Simulation summary

We ran r2SCAN on a neutral Si-on-Ni antisite (site 2 of 3) in PtNi3Si4 (space group Pm) (32-atom cell, from the pure elements) (remark: doubtful: it includes the strain energy of another functional's geometry) and found that its formation enthalpy is 2.96 eV. We ran PBEsol on a neutral V_Co center in MnFeCoNi5 (space group P4/mmm) (32-atom cell, from the pure elements) and found that its formation enthalpy is 1.96 eV. We ran r2SCAN on a neutral O vacancy (site 2 of 3) in θ-Al2O3 (space group C2/m) (30-atom cell, O-rich) (remark: doubtful: it includes the strain energy of another functional's geometry) and found that its formation enthalpy is 7.30 eV. We ran PBEsol on a neutral Te_S center in SnPb3SSe2Te (space group Pmmm) (32-atom cell, from the pure elements) and found that its formation enthalpy is 0.70 eV. When a neutral S_Cu center (next to 2 O) in Cu8O3S (space group P-42m) (24-atom cell, from the pure elements) is calculated with PBE (remark: doubtful: it includes the strain energy of another functional's geometry), the formation enthalpy is 1.16 eV. When a neutral Cu interstitial in Ga2TeSe (space group P63mc) (72-atom cell, from the pure elements) is calculated with PET-OMat-S (machine-learned potential) (remark: doubtful: it includes the strain energy of another functional's geometry), the formation enthalpy is 0.82 eV. When a neutral W vacancy (site 3 of 4) in W4S7Te (space group P3m1) (36-atom cell, from the pure elements) is calculated with optB88-vdW (remark: doubtful: it includes the strain energy of another functional's geometry), the formation enthalpy is 5.64 eV. When a neutral In-on-P antisite (site 2 of 2) in In3P2As (space group P3m1) (24-atom cell, from the pure elements) is calculated with LDA (remark: doubtful), the formation enthalpy is 1.99 eV. We ran revPBE on a neutral V_O center in quartz (SiO2) (space group P3221) (27-atom cell, O-rich) (remark: doubtful: it includes the strain energy of another functional's geometry) and found that its formation enthalpy is 4.94 eV. When a neutral V_Si center (site 1 of 11) in ordered Ge0.3125Si0.6875 (space group Pm) (32-atom cell, Si-rich) is calculated with PET-OMat-S (machine-learned potential), the formation enthalpy is 2.53 eV. When a neutral O vacancy (site 2 of 2) in WO3 (space group P4/mmm) (under +2% of biaxial strain in the (001) plane, 32-atom cell, O-rich) is calculated with PBEsol (remark: doubtful), the formation enthalpy is 3.13 eV. When a neutral Se_Bi center (next to 3 S and 3 Se) in ordered BiSbS1.5Se1.5 (space group Cm) (30-atom cell, from the pure elements) is calculated with PBE+D3(BJ), the formation enthalpy is 1.91 eV. When a neutral V_Cd center in wurtzite CdS (space group P63mc) (36-atom cell, Cd-rich) is calculated with PBE+D3(BJ) (remark: doubtful: it includes the strain energy of another functional's geometry), the formation enthalpy is 4.26 eV. When Ge (Fd-3m) is measured, the vacancy formation energy is 192.9 kJ/mol. We ran PBE on a neutral V_Ge center in alpha-Ge (32-atom cell, from the pure elements) and found that its formation enthalpy is 2.59 eV. We ran MACE-MPA-0 (machine-learned potential) on a neutral V_Sn center (site 2 of 2) in ordered Sn0.5Ge0.25Si0.25O2 (space group Cmm2) (24-atom cell, from the pure elements) and found that its formation enthalpy is 10.22 eV. When a neutral Ti_Sr center in Sr2TiMnO6 (space group Fm-3m) (40-atom cell, from the pure elements) is calculated with PBEsol (remark: not the ground state), the formation enthalpy is 2.12 eV.